Calculated properties

compound, system, theory, remark, result
H-passivated Si(110), "reaction SnCl2(g) + H* → SnHCl2* (insertion in a surface bond) at a surface Si atom, 1.25 nm² supercell", r²SCAN+rVV10, "its k-points omit Γ, so the gap may be too wide", vacuum-aligned highest occupied eigenvalue of the initial slab -5.30 eV; position of the initial slab's lowest empty electronic state relative to E_vac -3.23 eV
"OH-terminated SiO2(101) (α-cristobalite, single silanols, 4.9 OH nm⁻²)", "etch step (*CH2)SiF2(CH3) + H2O(g) → *CH3 + SiF2(CH3)(OH)(g) (H2O breaking the last Si-C back bond), 1.63 nm² surface cell", r²SCAN+rVV10, -, pre-reaction highest occupied energy level of the slab with respect to vacuum -8.06 eV; lowest unoccupied orbital energy of the initial slab on the absolute vacuum scale -1.51 eV; change in the slab's outward dipole per simulation cell on going from the unreacted surface to the saddle point -0.35 e Å